{"formula": "In4P2AsSb", "sg": "No. 111", "xc": "SevenNet-0 (machine-learned potential)", "modulus of rigidity (Hill average) [GPa]": 16.08, "Hill-averaged Young's modulus [GPa]": 43.03, "C11 [GPa]": 62.77, "C12 [GPa]": 35.72, "C13 [GPa]": 34.95, "C33 [GPa]": 61.77}
{"formula": "Ge3C", "sg": "No. 156", "case": "biaxially strained by +2.4% in the (10-10) plane", "xc": "RPBE", "near-Fermi-level density of states (DOS, window half-width ≈ 0.2 eV) [states/eV per atom]": 0.154}
{"formula": "LaRe3Si2", "sg": "No. 191", "case": "biaxially strained by +1% in the (0001) plane", "xc": "PET-OMAD-S (machine-learned potential)", "cell volume per atom [Å3/atom]": 17.1}
{"formula": "MnFePd3Ni3", "sg": "No. 47", "xc": "BLYP", "total magnetic moment per atom [μ_B/atom]": 1.19}
{"formula": "hafnium diboride", "sg": "No. 191", "case": "lattice fixed to that of NbB2", "xc": "PBE", "min. optical phonon freq. at Γ (imag. as negative) [cm-1]": 482.3}
{"formula": "NaLiNb2S6", "sg": "No. 146", "xc": "PBE+D2", "remark": "doubtful: it includes the strain energy of another functional's geometry", "E_form [eV atom⁻¹]": -0.96}
{"formula": "WMoTe4", "case": "atomically thin sheet", "xc": "PBE", "E_form [eV atom⁻¹]": -0.19}
{"formula": "GeGa4Te7", "sg": "No. 164", "xc": "MS2", "near-Fermi-level density of states (DOS, window half-width ≈ 0.4 eV) [states/eV per atom]": 0.428}